First-principles data

Task: estimate the bond-order (force field) result for CdTe6Zn5 (P31m).
Answer: polycrystalline transverse sound velocity 1.911 km/s and Debye temperature derived from elastic moduli 208.9 K

Task: estimate the PET-OMat-S (machine-learned potential) result for C2FeMnY4Zn2 (I4/mmm).
Answer: formation energy from the elements -0.37 eV per atom

Task: estimate the DFT-PBEsol result for AlCs2H5 (P4/mmm) (remark: doubtful).
Answer: direction-averaged hole mass mh (harmonic mean) 0.867 m_e

Q: What does DFT-PBEsol give for delta-AuSn (P63/mmc)?
A: The minimum optical phonon frequency ω_min at the Γ point (imaginary modes negative) is 53.33 cm⁻¹.

Q: What does SCAN+rVV10 give for BN (P-6m2) (+1.5% uniaxial strain along [0001], other dimensions held)?
A: The strain energy Es is -0.243 meV per atom and the σ (uniaxial, tension positive) is 0.474 GPa.

Measurements on unstrained Ga2O3 (β, C2/m) find a smallest direct gap of 4.9 eV (ARPES).
Q: What does r²SCAN+D3(BJ)-ATM give for β-Ga2O3 (C2/m) (+3% (010) biaxial strain, out-of-plane dimension fixed)?
A: The calculated lowest direct bandgap is 2.600 eV.

Q: What does DFT-PBEsol give for B8ScV3 (P6/mmm)?
A: The volume per atom is 8.1 A^3/atom.

Task: estimate the B3LYP result for MgSnO2 (I4mm) (+1% biaxial strain in the (100) plane).
Answer: calculated lowest direct bandgap 3.574 eV

Q: What does r²SCAN+D3(BJ) give for BrHgI2 (P1)?
A: The conduction-band effective mass is 0.70 m_e.

Q: What does PET-OMAD-S (machine-learned potential) give for Al2N4SnZn (I-4)?
A: The bulk modulus is 168 GPa.

Q: What does DFT-r2SCAN give for CaGa2N4Zn2 (Cm)?
A: The conduction-band effective mass is 0.19 m_e.

Task: estimate the DFT (LDA) result for Pt7Ni (Fm-3m) (+2% biaxial strain in the (001) plane, other dimensions held) (remark: doubtful).
Answer: net magnetization 0.20 μB/atom

Task: estimate the DFT-PBEsol result for SiSrZn (I41md).
Answer: elastic modulus C33 137.5 GPa, elastic modulus C44 40.81 GPa, unscreened plasma energy averaged over polarisation directions 2.743 eV, intraband plasma frequency ωp (E ∥ ab) 3.150 eV, intraband plasma frequency ωp (E ∥ c) 1.653 eV and direction-averaged ρλ 24.99 10⁻¹⁶ Ω m²

Q: What does DFT-PBEsol give for K2Mg2SnTe4 (C2/m) (keeping the Tl2SnMg2Te4 lattice) (remark: without LO-TO splitting)?
A: The top zone-centre optical mode is 300 cm⁻¹.

Measurements on unstrained GeSb2Te4 (stable, layered, R-3m) find a density of 6.467 g/cm³ (calculated from lattice parameters).
Q: What does r²SCAN+rVV10 give for GeSb2Te4 (R3m) ((0001) plane strained biaxially by -2%)?
A: The a is 4.138 Å, the c lattice constant is 43.55 Å, the density ρ is 6.375 g/cm³, the average nearest-neighbor distance ⟨dNN⟩ is 2.942 Å, the shortest center-to-vertex distance in the Sb coordination polyhedron is 2.962 Å and the d_max from Sb to its first coordination shell is 3.158 Å.

Task: estimate the DFT-PBEsol result for AlReSn (I4mm).
Answer: formation energy from the elements -0.05 eV per atom

Task: estimate the r²SCAN+SOC result for Au2BaSn2 (I4/mmm).
Answer: DOS within ~0.2 eV of EF 0.429 states/eV per atom

Task: estimate the DFT-PBEsol result for S3SeSr6Te2 (C2).
Answer: volume per atom 30.2 A^3/atom

Task: estimate the DFT-PBEsol result for ScAgTe2 (R3m).
Answer: density ρ 6.019 g/cm³, average nearest-neighbor distance ⟨dNN⟩ 2.765 Å, a 4.207 Å, c lattice constant 22.03 Å and ⟨dNN⟩ (Ag site, 5-fold coordination) 2.842 Å

Task: estimate the DFT-r2SCAN result for GaPt2Zr (P63/mmc).
Answer: volume per atom 17.2 A^3/atom

Q: What does DFT-r2SCAN give for InPd4Sr (F-43m)?
A: The formation energy from the elements is -0.53 eV per atom.

Task: estimate the DFT-PBEsol result for Ge4TaV4Zr3 (I4mm).
Answer: bulk modulus 173 GPa

Q: What does DFT-HSE06 give for AuHfIn (F-43m) (+2% (001) biaxial strain, out-of-plane dimension fixed)?
A: The calculated lowest direct bandgap is 1.090 eV.

Task: estimate the rVV10 result for Au2WS4 (I-42m).
Answer: conduction-band effective mass 0.44 m_e

Q: What does rVV10 give for ordered Sn0.25Ge0.75S (Pm) ((001) plane strained biaxially by -1.2%)?
A: The volume per atom is 22.7 A^3/atom.

In experiments on unstrained SZn (cubic, F-43m), the band gap is 3.67 eV (298 K).
Q: What does HSEsol give for sphalerite (SZn) (-3% (111) biaxial strain, out-of-plane dimension fixed)?
A: The calculated electronic band gap is 3.43 eV.

Q: What does r²SCAN+rVV10 give for Br2Cl2PbSr (P-4m2)?
A: The calculated electronic band gap is 3.27 eV.

Q: What does DFT (LDA) give for B2 VRu (Pm-3m) (+3% biaxial strain in the (110) plane, other dimensions held)?
A: The DOS within ~0.2 eV of EF is 1.869 states/eV per atom, the Fermi-surface average of vF is 2.655 10⁵ m/s, the strain energy Es is 44.56 meV per atom and the average in-plane stress (tensile positive) is 16.82 GPa.

Task: estimate the DFT-HSE06 result for Au2IK3 (P4/mmm).
Answer: calculated lowest direct bandgap 2.042 eV

Q: What does DFT-HSE06 give for CuNi2Zr (P4/mmm) (remark: doubtful: it includes the strain energy of another functional's geometry)?
A: The formation energy from the elements is -0.23 eV per atom.

Q: What does DFT-PBEsol give for KBr2Cl (R-3m)?
A: The volume per atom is 44.9 A^3/atom.

Q: What does optPBE-vdW give for Si3CGe2 (I-4m2) (-3.6% uniaxial strain along [110])?
A: The volume per atom is 17.4 A^3/atom.